Calculated properties

gas-phase ligand-exchange TS for Nb(CH₃)₃Cl₂ + Zn(C₂H₅)₂ → Nb(C₂H₅)(CH₃)₃Cl + Zn(C₂H₅)Cl, singlet path by ωB97X-D3(BJ) -> r_Zn–Cl (forming bond) 2.30 angstrom, Zn–Cl Mayer bond order (forming bond) 0.52